{"compound": "clean ruthenium (0001) surface", "system": "reaction [C4H10O3P]H* + HfCl4 → [C4H10O3P]HfCl3* + HCl at a full inhibitor layer of butylphosphonic acid (bound by BuPO3H2 → PC4H10O3* + ½ H2; 5.7 per nm²), less one molecule per cell,, 1.57 nm² surface unit cell", "method": "r²SCAN+rVV10", "remark": "the reference layer relaxed to a lower form", "Bader charge of the reacting O atom at the transition state [e]": -1.44, "Bader charge of the reacting H atom at the transition state [e]": 0.62, "Bader charge of the reacting Hf atom at the transition state [e]": 2.58, "Bader charge of the reacting Cl atom at the transition state [e]": -0.69}